AcPdGe₂ (space group No. 71) / DFT (r2SCAN) / theoretical E_gap 0.00 eV
Ir₃Pt overlayer on Ru(0001) / RPBE / energy of the most favorable exchange with the second layer 0.20 eV / energy of adsorbed OH above the scaling-relation value 0.09 eV / dissolution potential U_diss 1.20 V
BaCuBi (space group P63/mmc), (10-10) surface / DFT (r2SCAN) / surface formation energy 0.58 J/m²
LaSBr (space group P21/c) / DFT (r2SCAN) / cell volume per atom 30.1 Å³ per atom